crystal  symmetry  functional  remark  ΔE_mix vs. I4/mmm CaSn2S3 and I4/mmm CaSn2Se3 [meV per atom]
CaSn2Se2S  No. 38  DFT-r2SCAN  doubtful: the cell and its end members may not have kept one structure  5.719